Computed values

When a 1.4 µm thick Al₄AsSb₃ layer with a doping concentration of 2.2 × 10¹⁶ cm⁻³ is calculated with PBE phonon scattering with HSE06-matched bands in an energy-diffusion equation, the electrons' drift velocity at breakdown is 0.557 10⁷ cm/s.

We ran PBE electron-phonon scattering with PBE bands corrected to HSE06, in an energy-diffusion equation on a 5 µm thick, 2.3×10¹⁶ cm⁻³ doped wurtzite AlGaN₂ drift region and found that its electrons' drift velocity at breakdown is 0.838 10⁷ cm/s.